amorphous Ge₀.₄₉Sb₀.₁₉Te₀.₃₂
functional: r²SCAN+rVV10
remark: a learned potential made the glass
harmonic heat capacity (500 K): 0.247 J/(g K)
harmonic heat capacity (600 K): 0.248 J/(g K)

amorphous La82Hf18 oxide
functional: r²SCAN+rVV10
remark: a learned potential made the glass
harmonic heat capacity (500 K): 0.353 J/(g K)
harmonic heat capacity (600 K): 0.359 J/(g K)

amorphous Ni–Ta–B (50 at.% Ni, 20 at.% Ta and 30 at.% B)
functional: r2SCAN
remark: a learned potential made the glass
harmonic heat capacity (100 K): 0.159 J/(g K)
harmonic heat capacity (150 K): 0.218 J/(g K)
harmonic heat capacity (200 K): 0.258 J/(g K)
harmonic heat capacity (250 K): 0.284 J/(g K)
harmonic heat capacity (300 K): 0.302 J/(g K)
harmonic heat capacity (400 K): 0.325 J/(g K)

amorphous Y₀.₄₉Zr₀.₃Hf₀.₂₁O₁.₇₅₅
functional: r²SCAN+rVV10
remark: a learned potential made the glass
harmonic heat capacity (100 K): 0.164 J/(g K)
harmonic heat capacity (150 K): 0.250 J/(g K)
harmonic heat capacity (200 K): 0.315 J/(g K)
harmonic heat capacity (250 K): 0.361 J/(g K)
harmonic heat capacity (300 K): 0.394 J/(g K)
harmonic heat capacity (400 K): 0.434 J/(g K)